Calculated properties

- AlCl3 on α-quartz SiO2(0001) with 9.7 F per nm², intact molecule, surface coverage 0.70 nm^-2: r²SCAN+rVV10 slab deformation energy 0.14 eV, adsorbate preparation energy 0.13 eV, E$_{int}$ between the deformed adsorbate and surface -0.96 eV, ΔE$_c$,nl on adsorption (nonlocal dispersion term) -0.25 eV, adsorption ΔZPE 0.02 eV, highest adsorbate harmonic frequency 593 cm⁻¹
- AlCl3 adsorbed on Si(111), with one H on each top Si atom, coverage 0.87 per nm², intact: r²SCAN+rVV10 slab deformation energy 0.07 eV, adsorbate preparation energy 0.15 eV, E$_{int}$ between the deformed adsorbate and surface -0.84 eV, ΔE$_c$,nl on adsorption (nonlocal dispersion term) -0.26 eV, adsorption ΔZPE 0.02 eV, highest adsorbate harmonic frequency 581 cm⁻¹